First-principles data

Crystal & Symmetry & Theory & Remark & Calculated E_gap [eV] \\
\hline
Al4NP3 & No. 38 & SCAN+rVV10 & doubtful: the gap is so narrow that the bands may be crossed or inverted & 0.07 \\